- Zn0.8125Mg0.1875Se/Cd0.25Mg0.75S on InP(001): HSE06 + spin-orbit coupling electron barrier from Zn0.8125Mg0.1875Se into Cd0.25Mg0.75S 0.225 eV, hole barrier from Zn0.8125Mg0.1875Se into Cd0.25Mg0.75S 1.040 eV, theoretical bandgap of Zn0.8125Mg0.1875Se 2.266 eV, theoretical bandgap of Cd0.25Mg0.75S 3.531 eV